First-principles data

According to r2SCAN meta-GGA, NaBaAsF6 (P312) has a mean Bader basin volume (Na) of 7.9 Å³, a mean Bader basin volume (Ba) of 26.9 Å³, a mean Bader basin volume (As) of 11.0 Å³ and a mean Bader basin volume (F) of 17.7 Å³. At the r2SCAN meta-GGA level, ordered Cs0.25K0.5Li0.25H (Cmcm) shows an electron density of states mass of 0.72 m_e, an effective density of conduction states at 300 K of 1.5e+19 per cm³, a distance to the next conduction band of 0.26 eV, a hole mass of 3.6 m_e, a hole density of states mass of 6.3 m_e and an effective density of valence states at 300 K of 4e+20 per cm³. According to r2SCAN meta-GGA, Pd2Pt7 (P-31m) has a nearest neighbours (Pd–Pd) of 2.77 Å and a nearest neighbours (Pt–Pt) of 2.77 Å. According to r2SCAN meta-GGA, Na2LiZnCl5 (Cmc21) has a hole mass (along a) of 1.0 m_e. According to r2SCAN+rVV10, MgSnBi2 (I-42d) has a bulk modulus of 36 GPa. At the r2SCAN meta-GGA level, MgCoSn3 (C2/m) shows a quadrupole coupling size (Co) of 19.1 MHz and a highest NQR line (Co) of 4.04 MHz. According to r2SCAN meta-GGA, VPt6Sb (P4/mmm) has a reflectance (450 nm) of 61 %, a reflectance (550 nm) of 59 %, a reflectance (633 nm) of 59 % and a reflectance (650 nm) of 59 %. At the r2SCAN meta-GGA level, lithium dysprosium tetraphosphate (C2/c) shows a mean Bader charge (Li) of 0.91 e, a mean Bader charge (Dy) of 2.38 e, a mean Bader charge (P) of 3.89 e and a mean Bader charge (O) of -1.57 e.